Calculated properties

| Compound | Symmetry | Theory | Result |
|---|---|---|---|
| C12H8MnN10 | P-1 | r2SCAN+rVV10 | single-crystal elastic constant C44 5.2 GPa; single-crystal elastic constant C55 6.9 GPa; single-crystal elastic constant C66 3.3 GPa; single-crystal elastic constant C14 -3.5 GPa; single-crystal elastic constant C15 -2.1 GPa; single-crystal elastic constant C16 3.0 GPa |
| Ag2ScGaSe4 | I-4 | r2SCAN+rVV10 | m_e* in the ab plane 1.1 m_e; electron effective mass along c 0.62 m_e |
| Tl2SrMnF6 | Pmmn | r2SCAN+U | average atomic basin volume of thallium from Bader analysis 30.0 Å³; average atomic basin volume of strontium from Bader analysis 16.9 Å³; average atomic basin volume of manganese from Bader analysis 9.8 Å³; average atomic basin volume of fluorine from Bader analysis 15.6 Å³ |
| YZnTe2 (yttrium zinc telluride) | Amm2 | r2SCAN+rVV10 | ratio of absorption cross-section to particle volume for a small sphere suspended in water at wavelengths of 400 to 700 nm 9.6 μm²/μm³; ratio of absorption cross-section to particle volume for a small sphere suspended in water at wavelengths of 700 to 1350 nm 10 μm²/μm³ |